Simulation summary

Crystal  Case  Method  Remark  Electron barrier shift ΔΦ_e at the upper interface (nonstoichiometric minus stoichiometric) [eV]
a shorted capacitor of polar (Pca21) HfO2 (001) between Ti-ended TiN(111) electrodes  8 cation planes thick, rock-salt TiN strained to fit the film, abrupt single-domain model, polarization counted from cubic fluorite, with 1/2 O removed for each outermost cation at its top interface, polarized away from the top interface  TASK on r2SCAN+rVV10 geometries  not checked against measurements  0.14
a shorted capacitor of polar (Pca21) ZrO2 (001) between Mo(110) electrodes  8 cation planes thick, bcc Mo strained to fit the film, abrupt single-domain model, polarization counted from cubic fluorite, with 1/2 N added for each outermost cation at its top interface, polarized away from the top interface  RPBE on r2SCAN+rVV10 geometries  not checked against measurements  0.09
short-circuited Ru/wz-AlN/Ru heterostructure with all layers (0001)-oriented  8 cation planes thick, hcp Ru strained to fit the film, abrupt single-domain model, with 1 N added for each outermost cation at its top interface, polarized toward the top interface  LDA on r2SCAN+rVV10 geometries  not checked against measurements; sensitive to the k-mesh in the reference capacitor  0.03
shorted metal-ferroelectric-metal structure of Pca2_1 Hf0.5Zr0.5O2(001) with W(110) as top and bottom electrodes  8 cation planes thick, ordered alloy, bcc W strained to fit the film, abrupt single-domain model, polarization counted from cubic fluorite, with Zr in place of all the outermost cations at its top interface, polarized away from the top interface  TASK on r2SCAN+rVV10 geometries  not checked against measurements  0.04
Ir(111)/Pca2_1-Hf0.5Zr0.5O2(111)/Ir(111) junction in short circuit  6 cation planes thick, ordered alloy, fcc Ir strained to fit the film, abrupt single-domain model, polarization counted from cubic fluorite, with 1/2 O added for each outermost cation at its top interface, polarized away from the top interface  RPBE on r2SCAN+rVV10 geometries  not checked against measurements  0.69
shorted metal-ferroelectric-metal structure of Pca2_1 HfO2(001) with Mo(110) as top and bottom electrodes  8 cation planes thick, bcc Mo strained to fit the film, abrupt single-domain model, polarization counted from cubic fluorite, with 1/2 H added for each outermost cation at its top interface, polarized toward the top interface  TASK on r2SCAN+rVV10 geometries  not checked against measurements  -0.13
short-circuited CoSi2(001)/Hf0.5Zr0.5O2(001)/CoSi2(001) capacitor with a ferroelectric Pca2_1 film and Si-terminated electrodes  8 cation planes thick, ordered alloy, fluorite-type CoSi2 strained to fit the film, abrupt single-domain model, polarization counted from cubic fluorite, with 1/2 O added for each outermost cation at its top interface, polarized toward the top interface  LDA on r2SCAN+rVV10 geometries  not checked against measurements; the electrode is strained by up to 5.1%  -0.39
a shorted capacitor of polar (Pca21) Hf0.5Zr0.5O2 (001) between Mo(110) electrodes  8 cation planes thick, ordered alloy, bcc Mo strained to fit the film, abrupt single-domain model, polarization counted from cubic fluorite, with La in place of all the outermost cations and 1/2 O removed for each outermost cation at its top interface, polarized toward the top interface  LDA on r2SCAN+rVV10 geometries  not checked against measurements  0.02
a shorted capacitor of polar (Pca21) Hf0.5Zr0.5O2 (111) between Pt(111) electrodes  6 cation planes thick, ordered alloy, fcc Pt strained to fit the film, abrupt single-domain model, polarization counted from cubic fluorite, with 1 O added for each outermost cation at its top interface, polarized away from the top interface  TASK on r2SCAN+rVV10 geometries  not checked against measurements; an electrode reconstructed; an electrode reconstructed in the reference capacitor  0.75
a shorted capacitor of polar (Pca21) Hf0.5Zr0.5O2 (111) between Ru(0001) electrodes  6 cation planes thick, ordered alloy, hcp Ru strained to fit the film, abrupt single-domain model, polarization counted from cubic fluorite, with Sc in place of all the outermost cations and 1/2 O removed for each outermost cation at its top interface, polarized away from the top interface  LDA on r2SCAN+rVV10 geometries  not checked against measurements  0.33
zero-bias junction of FE ZrO2(001) (Pca2_1) with Ti-terminated TiN(111) on both sides  8 cation planes thick, rock-salt TiN strained to fit the film, abrupt single-domain model, polarization counted from cubic fluorite, with 1/2 O removed and 1/2 N added for each outermost cation at its top interface, polarized toward the top interface  TASK on r2SCAN+rVV10 geometries  not checked against measurements; a band edge is near the Fermi level in r2SCAN+rVV10, so carriers may spill into the film; electrons in the film probably pin an interface's barrier; a band edge is near the Fermi level in r2SCAN+rVV10, so carriers may spill into the film in the reference capacitor; electrons in the film probably pin an interface's barrier in the reference capacitor  -0.12
short-circuited SrRuO3/PbTiO3/SrRuO3 (001) capacitor with a tetragonal P4mm film and SrO-terminated electrodes  TiO2-terminated, 17 cation planes, SrRuO3 cubic perovskite electrodes strained to the film, abrupt single domain, full Nb substitution in the top terminal plane, P toward the bottom interface  TASK on r2SCAN+rVV10 geometries  not checked against measurements; sensitive to the k-mesh; carriers spilled into the film in r2SCAN+rVV10, so barriers and fields reflect a pinned band edge, not the interface; electrons in the film probably pin an interface's barrier; sensitive to spin in the reference capacitor; a band edge is near the Fermi level in r2SCAN+rVV10, so carriers may spill into the film in the reference capacitor  -1.43